{"formula": "3R-GaSe", "case": "(0001) plane strained biaxially by -1%", "xc": "PBE+D3(BJ)", "remark": "doubtful", "⟨ε∞⟩": 7.947, "long-wavelength index of refraction (isotropic average)": 2.819, "measured": "unstrained GaSe (phase not stated): electronic permittivity = 7.443 (high frequency), refractive index = 3 (at 514 nm, coarsely rounded value)"}
{"formula": "CsAgMgSe2", "sg": "P-4m2", "xc": "DFT-PBEsol", "remark": "doubtful", "⟨ε∞⟩": 8.171, "long-wavelength index of refraction (isotropic average)": 2.859}
{"formula": "Cd₃Na₂Te₄", "sg": "#215", "xc": "DFT-PBEsol", "remark": "doubtful", "⟨ε∞⟩": 7.484}
{"formula": "CMg₃Te", "sg": "#221", "case": "(001) plane strained biaxially by -0.8%", "xc": "DFT-PBEsol", "remark": "doubtful", "⟨ε∞⟩": 12.03}
{"formula": "ordered Mg₀.₂₅Zn₀.₇₅O", "sg": "#25", "case": "(001) in-plane biaxial strain of -3%, no out-of-plane cell relaxation", "xc": "DFT-PBEsol", "remark": "doubtful", "⟨ε∞⟩": 4.335, "long-wavelength index of refraction (isotropic average)": 2.082}
{"formula": "Al₃As₂Sb", "sg": "#119", "xc": "DFT-PBE", "remark": "doubtful", "⟨ε∞⟩": 10.74}
{"formula": "TiSi2C3", "sg": "I-4m2", "case": "+1% biaxial strain in the (001) plane", "xc": "DFT-PBE", "remark": "doubtful", "⟨ε∞⟩": 10.84}
{"formula": "Al₂InN₃", "sg": "#186", "xc": "AM05", "⟨ε∞⟩": 5.573, "long-wavelength index of refraction (isotropic average)": 2.361}
{"formula": "AlAsO4", "sg": "I-4", "case": "-3% uniaxial strain along [001]", "xc": "DFT (LDA)", "⟨ε∞⟩": 2.474, "long-wavelength index of refraction (isotropic average)": 1.573, "optical birefringence (extraordinary minus ordinary)": -0.003, "measured": "unstrained AlAsO4 (trigonal, P3121): refractive index = 1.596 (at 589.6 nm)"}
{"formula": "HfO₆Si₂", "sg": "#5", "xc": "DFT-PBEsol", "⟨ε∞⟩": 2.660, "long-wavelength index of refraction (isotropic average)": 1.631}
{"formula": "zinc-blende GaP", "sg": "F-43m", "case": "on the lattice of AlP", "xc": "PBE+D4", "⟨ε∞⟩": 10.64, "long-wavelength index of refraction (isotropic average)": 3.261, "optical birefringence (extraordinary minus ordinary)": 0.000, "measured": "unstrained GaP (cubic, F-43m): electronic permittivity = 9.1; unstrained GaP (zincblende, F-43m): refractive index = 3.45 (298 K)"}
{"formula": "ordered MoSe₁.₂₅Te₀.₇₅", "sg": "#6", "case": "(001) in-plane biaxial strain of -1.5%, no out-of-plane cell relaxation", "xc": "r²SCAN+D3(BJ)-ATM", "remark": "doubtful", "⟨ε∞⟩": 13.80, "long-wavelength index of refraction (isotropic average)": 3.715}